{"formula": "Sr₆Ca₂N₄Se", "sg": "No. 160", "xc": "HSE06 hybrid DFT", "calculated lowest direct band-gap energy E_dir [eV]": 0.771}
{"formula": "Ca₃InO", "sg": "No. 221", "xc": "r²SCAN+rVV10", "density of states within about 0.2 eV of the Fermi energy [states/eV per atom]": 0.645}
{"formula": "CaCu5-type SrPt₅", "case": "-1.2% biaxial strain in the (10-10) plane", "xc": "GGA-PBEsol", "lowest optical-branch frequency at the BZ center (negative for an imaginary mode) [cm-1]": 66.85}
{"formula": "HfV₂TaC₄", "sg": "No. 25", "xc": "HSE06 hybrid DFT", "cell volume per atom [A^3/atom]": 10.3}
{"formula": "EuSnSeTe", "sg": "R-3m", "xc": "GGA-PBEsol", "density [g/cm3]": 6.684, "mean distance to the closest neighbouring atom [Å]": 3.057, "cell parameter a [Å]": 4.382, "mean bond length between the Eu site and its 6 nearest neighbours [Å]": 3.095}
{"formula": "TiNbVW", "sg": "F-43m", "case": "+0.75% biaxial strain in the (001) plane", "xc": "vdW-DF3-opt2", "density of states within about 0.2 eV of the Fermi energy [states/eV per atom]": 1.669, "average Fermi velocity [10⁵ m/s]": 3.823, "strain-induced change in total energy [meV/atom]": 1.261, "direction-averaged in-plane stress σip (positive for tension) [GPa]": 1.772}
{"formula": "Mg₂PAt", "sg": "No. 122", "xc": "PET-MAD-S 1.6+D3(BJ) (machine-learned potential)", "ΔEf [eV atom⁻¹]": -0.78}
{"formula": "In5As2Sb3", "sg": "Imm2", "xc": "PET-OMat-S (machine-learned potential)", "remark": "without LO-TO splitting", "maximum zone-center phonon frequency (no LO-TO splitting) [cm-1]": 198}